Zr5TiN6 (Pmmm) / revPBE / density of states within about 0.4 eV of the Fermi energy 0.342 states/eV per atom
copper iron sulfide (CuFe2S4) (Fd-3m, no. 227), at 1.5 gigapascals / GGA-PBEsol / density of states within about 0.4 eV of the Fermi energy 0.937 states/eV per atom / electron spin polarization in an energy window around EF -52.96 %
intermetallic MgMn6Sn6 (P6/mmm, no. 191), spin-restricted / r²SCAN (remark: doubtful) / density of states within about 0.4 eV of the Fermi energy 1.458 states/eV per atom
VSe2 (vanadium diselenide) (P-3m1, no. 164) / DFT-LDA / density of states within about 0.4 eV of the Fermi energy 0.668 states/eV per atom / maximum atom-resolved spin moment 0.000 Bohr magnetons
ordered NbWS3.5Se0.5 (P3m1, no. 156), [1-100] axis strained by +3%, remaining dimensions unchanged / PBE+D3(BJ) (remark: doubtful) / density of states within about 0.4 eV of the Fermi energy 0.362 states/eV per atom
intermetallic WCuAl4 (Cmme, no. 67) / GGA-PBEsol / density of states within about 0.4 eV of the Fermi energy 0.518 states/eV per atom
TiNiAl (Amm2) / DFT-LDA / density of states within about 0.4 eV of the Fermi energy 1.000 states/eV per atom / electron spin polarization in an energy window around EF 5.09 % / maximum atom-resolved spin moment 0.315 Bohr magnetons
SnGeGaSb3Te8 (Pm, no. 6), +2.4% uniaxial deformation along [010] / PBE+D3(BJ) / density of states within about 0.4 eV of the Fermi energy 0.419 states/eV per atom / uniaxial stress (tension positive) 0.861 GPa
C14 ScFe2 (P63/mmc), -3% biaxial strain in the (10-10) plane / DFT-LDA / density of states within about 0.4 eV of the Fermi energy 0.925 states/eV per atom / electron spin polarization in an energy window around EF 2.61 % / maximum atom-resolved spin moment 1.539 Bohr magnetons
MgNi4S6 (R-3), -1.5% uniaxial strain along [0001] / SCAN / density of states within about 0.4 eV of the Fermi energy 0.574 states/eV per atom
Li2Fe3TeO8 (P63mc, no. 186), +2.25% equibiaxial strain in (0001) / GGA-PBE (remark: doubtful) / density of states within about 0.4 eV of the Fermi energy 0.477 states/eV per atom
lead niobium zirconium oxide (Pb3NbZr2O9) (Cmmm, no. 65), at 12 gigapascals / GGA-PBEsol (remark: doubtful) / density of states within about 0.4 eV of the Fermi energy 0.246 states/eV per atom
tungsten molybdenum vanadium selenide (WMo2VSe8) (Pmm2, no. 25), constrained to the WMo2VS8 lattice / rev-vdW-DF2 (remark: doubtful) / density of states within about 0.4 eV of the Fermi energy 0.286 states/eV per atom
lanthanum bismuth aluminum oxide (La3BiAl2O9) (P4/mmm, no. 123) / GGA-PBEsol (remark: doubtful) / density of states within about 0.4 eV of the Fermi energy 0.253 states/eV per atom
Ga3N2Sb (P3m1, no. 156) / GGA-PBEsol (remark: doubtful) / density of states within about 0.4 eV of the Fermi energy 0.214 states/eV per atom
intermetallic Au5Ag6In3 (P3m1, no. 156), -2.25% biaxial strain in (0001), no Poisson relaxation / GGA-PBEsol / density of states within about 0.4 eV of the Fermi energy 0.259 states/eV per atom / direction-averaged in-plane stress σip (positive for tension) -6.308 GPa
titanium platinum cobalt silicide (Ti4Pt3CoSi8) (Pm, no. 6) / BLYP / density of states within about 0.4 eV of the Fermi energy 0.624 states/eV per atom
CSi2 (Cm, no. 8) / GGA-PBEsol / density of states within about 0.4 eV of the Fermi energy 0.159 states/eV per atom
ordered VPtS0.5Se3.5 (P3m1, no. 156) / PBE+D3(BJ) / density of states within about 0.4 eV of the Fermi energy 0.507 states/eV per atom / electron spin polarization in an energy window around EF 68.90 % / maximum atom-resolved spin moment 1.388 Bohr magnetons
V2H (divanadium hydride) (I41/amd, no. 141), -1% equibiaxial strain in (100) / GGA-PBE / density of states within about 0.4 eV of the Fermi energy 0.697 states/eV per atom / strain-induced change in total energy 2.383 meV atom⁻¹ / direction-averaged in-plane stress σip (positive for tension) -3.656 GPa
SnPb5C4Ge2 (P3m1, no. 156), at 1 gigapascals / DFT-LDA / density of states within about 0.4 eV of the Fermi energy 0.193 states/eV per atom
FeSb (iron monoantimonide) (P63/mmc, no. 194), FM / GGA-PBEsol / density of states within about 0.4 eV of the Fermi energy 0.918 states/eV per atom / electron spin polarization in an energy window around EF -39.59 % / maximum atom-resolved spin moment 1.328 Bohr magnetons
ordered NbW0.5Mo0.5S4 (Pmm2, no. 25) / DFT-LDA (remark: doubtful: the average over energy may be far from the value at the Fermi level itself, and can even change the other way) / density of states within about 0.4 eV of the Fermi energy 0.445 states/eV per atom
intermetallic Ag11CuSn4 (Fmm2, no. 42), -1.5% equibiaxial strain in (010) / GGA-PBEsol / density of states within about 0.4 eV of the Fermi energy 0.249 states/eV per atom